Computed values

Q: What does PBEsol on HSE06 geometries give for the vacancy–sulfur complex (V(Ga)–S(N)) in wurtzite gallium(III) nitride (charge 0, spin 1, about C1 symmetry, nucleus: Ga with 4 N at 1.93 to 1.96 Å, 1.93 Å from the atom with the most spin, the higher in isotropic coupling's size of 2 such) (remark: the isotropic part lacks core polarization)?
A: The isotropic hf interaction constant a of ⁶⁹Ga is -41.5 MHz and the axial hyperfine coupling constant b of ⁶⁹Ga (with A∥ = a + 2b) is 0.57 MHz.